According to PBEsol, MgYScHfO6 (R3) has a computed bandgap of 4.56 eV.

According to r2SCAN+rVV10, FeC2N2S2 (C2/m) (remark: not the ground state) has a lowest optical phonon frequency at Γ (imaginary shown as negative) of 125.3 cm^-1.